First-principles data

Au (001)–MgO (001) (rock salt type) interface
functional: r2SCAN+rVV10 with HSE06 band edges
Schottky barrier to the conduction band: 4.27 eV